{"compound": "murashkoite (FeP)", "method": "GGA-PBE", "remark": "doubtful: the average over energy may be far from the value at the Fermi level itself, and can even change the other way", "density of states within about 0.4 eV of the Fermi level [states/eV per atom]": 0.431}